Calculated properties

With r2SCAN+rVV10, we obtain for MgCp2 adsorbed on amorphous SiO2 with 4.1 OH per nm² (coverage 0.69 per nm², intact) (remark: partly dissociated, with a bond stretched by over 18%; one small patch, and a learned potential made the glass; the surface is metastable, as it has a lower form) a deformation energy of the surface of 0.73 eV, a deformation energy of the adsorbate of 1.41 eV, an interaction energy of the deformed adsorbate and surface of -3.05 eV and a nonlocal dispersion term of the adsorption energy of -0.47 eV.